DFT results

LaInS₃ (Pnma, orthorhombic)
functional: DFT-r2SCAN
hydrogenic donor binding energy: 17.6 meV
donor Bohr radius: 16.7 Å
static relative permittivity εr screening a point charge: 24.1

SbO(PO4) (C2/c), (110) surface
functional: band alignment in G0W0 (on r²SCAN's bands)
IP (G0W0): 12.95 eV
electron affinity from one-shot GW: 6.86 eV

TiTa₂C₃ (Immm, orthorhombic)
functional: DFT-PBEsol
net magnetic moment μ: 0.00 μ_B/atom

Fe₃Al₂Si₃ (P1̄, triclinic), interstitial K
functional: DFT-r2SCAN
Δμ_tot of the cell upon incorporation of a single K atom: 1 μB

Sc₂OsAl (P4/mmm, tetragonal)
functional: DFT-r2SCAN
pressure coefficient dν/dP of the highest optical mode at Γ: 2.27 cm⁻¹ per GPa
mode Grüneisen parameter of the highest-frequency zone-center phonon: 0.81
pressure derivative of the highest Raman-active phonon frequency: 2.27 cm⁻¹ per GPa
minimum Grüneisen parameter of zone-center modes above 50 cm⁻¹: 0.81
B (hydrostatic compression): 115 GPa
maximum phonon frequency ω_max at the Gamma point (no NAC): 320 cm⁻¹

Sr₂ScIrO₆(311̄) surface (C2/m, monoclinic)
functional: DFT-r2SCAN
surface energy σ: 1.46 J m-2

tetragonal Nb₃Si(100) surface
functional: r²SCAN+rVV10
surface energy σ: 2.83 J m-2

CuC₃N₇H₄ (P1̄, triclinic)
functional: r²SCAN+rVV10
modulus of rigidity (G): 7 GPa
Young modulus: 20 GPa